formula; case; method; C–C distance for the bond formed in the reaction, in the product [Å]; product-state bond length of the newly formed Cl–C bond [Å]
otherwise H-terminated 4H-SiC(0001) with bilayer steps; reaction CH3Cl(g) → CH3* + Cl* (dissociative adsorption) at two neighbouring atoms of a step's edge (bare C and bare C), periodic surface cell, 2.62 nm²; r²SCAN+rVV10; 1.57; 1.84